DFT results

zinc blende Si₀.₅Ge₀.₅, (110) surface plane, H-capped slab of thickness 21.8 Å
functional: DFT (LDA)
ionization energy: 4.4 eV

CsKSiF6 (F-43m), (110) surface, 9.1 Å film
functional: DFT (PBEsol)
ionization energy: 8.0 eV

ordered Cd₀.₅Zn₀.₅O (R3m, no. 160), (11-20) surface plane, 10.1 Å slab
functional: DFT (PBEsol)
ionization energy: 5.7 eV

In₃PAsSb (Cm, no. 8), (010) surface plane, 8.7 Å slab
functional: DFT (PBEsol)
ionization energy: 4.9 eV